H abstraction from Co(acac)3* by the Co(0001) surface to form Co(CH3C(O)CHC(CH2)O)(acac)2* and H*, acac: acetylacetonate; harmonic transition-state theory on optB88-vdW//rev-vdW-DF2 (remark: the same calculation in rev-vdW-DF2 missed its lab check on barriers; close to its periodic image, so may depend on the cell's size; the barrier may be far too high, as the path may not begin at the reactant's lowest pose; it probably has a faster way to split); log10 of the forward rate constant in s⁻¹ (200 °C): 6.4; log10 of the forward rate constant in s⁻¹ (300 °C): 7.5; log10 of the forward rate constant in s⁻¹ (400 °C): 8.2; log10 of the backward rate constant in s⁻¹ (300 °C, per site at unit coverages): 5.1; log10 of the reaction probability per collision from the gas (300 °C): 0.0
monoclinic (P21/c) Hf0.5Zr0.5O2 with Al on 3.12% of the cation sites, Gd on 3.12% of the cation sites and compensating vacancies on 1.56% of the O sites, stress-free, one quasi-random Hf15Zr15AlGdO63 cell; PBEsol (remark: not checked against measurements; 4f levels left out); computed band gap (counting any defect levels): 3.78 eV
InGaZnO4 in non-crystalline form, reaction Zn-O + HCl → Zn-Cl + H-O of one molecule with one Zn-O bond, at one 1.97 Å bond picked for a low product, with the attacked Zn bonded to 4 O, and the leaving O to 2 Zn and 2 In at angles of 84°, 113° and 166° to the bond; rev-vdW-DF2 on r2SCAN+rVV10 geometries (remark: the same calculation in r2SCAN+rVV10 missed its lab check on reaction energies; a learned potential made the glass; other bonds change too; the search is unsure in glasses with a metal; the molecule falls apart with no barrier; the attacked bond doesn't fully break); reaction energy (from the free gas and the empty glass, negative if favourable): -0.83 eV
clean 2×1-reconstructed Si(001) surface, band of the rock of SiH2 bonded to Cl and Ge (one mode per cell) at the reacting site after the step SiH3Cl(g) → SiH2Cl* + H* (at the two atoms of one dimer (bare Si and bare Ge)), cell covering 2.4 square nanometres; rev-vdW-DF2 (remark: not checked against measurements; the product may have lower forms); infrared intensity (per cell, field normal to the surface): 1.6 km/mol
amorphous indium gallium zinc oxide with an atomic ratio of In:Ga:Zn = 1:1:4, O atom (bonded to 1 In, 1 Ga and 2 Zn at 1.90 to 2.17 Å), defect-free quenched configuration #6; LAK on r2SCAN geometries (remark: such values missed their lab check; a learned potential made the glass); quadrupole coupling C_Q of ¹⁷O: 3.43 MHz
a-HfO2 (6.7 OH/nm²), surface Hf atom (bonded to 6 O, and to N of the adsorbate; 1.5 Å below the adsorbate-free surface's top heavy atom) beside the adsorbed product of the step O-H* + Ta(NMe2)5 → O-Ta(NMe2)4* + HNMe2, adsorption density 0.84 nm⁻²; r2SCAN ΔSCF on r2SCAN+rVV10 geometries (remark: its lab check passed, but had no case like this; one small patch, and a learned potential made the glass; the product may have lower forms; less sure for a transition metal in a compound); core-level Hf 4f7/2 binding-energy shift (relative to the substrate's own line): 0.50 eV; initial-state part of the Hf 4f7/2 shift (relative to the substrate's own line): 0.43 eV; final-state (screening) part of the Hf 4f7/2 shift (relative to the substrate's own line): 0.07 eV
amorphous oxide of Ga and Zn in the atomic ratio 5:1, O atom (bonded to 3 Ga; 3.75 Å from the defect) at an O vacancy with one H 2.0 Å away (charge -1; as H on metal; the missing O was bonded to 3 Ga; the metals nearest to the vacant site are Ga at 1.2 Å, Ga at 1.5 Å, Ga at 2.9 Å, Ga at 3.3 Å and Ga at 3.5 Å); LAK on r2SCAN geometries (remark: such values missed their lab check; a learned potential made the glass; metals trap two of the electrons; includes a lasting rearrangement of the glass); quadrupole coupling C_Q of ¹⁷O: 4.21 MHz
Be_Ta in a-Ta75Si25, unweighted average over sites; r2SCAN (remark: not checked against measurements; a learned potential made the glass); substitution energy (against bulk Be and bulk Ta): 0.47 eV